Simulation summary

Formula	Symmetry	System	Functional	Result
Be4 Ga1 Re1	F-43m, #216	point defect Al_Ga, 1 in 4	WC	electronic density of states near the Fermi level (within about 0.4 eV) 0.474 states/eV per atom
C3 Hf1 Ta2	I4/mmm, #139	-	PET-OMat-S (machine-learned potential)	volume per atom 11.6 Å3/atom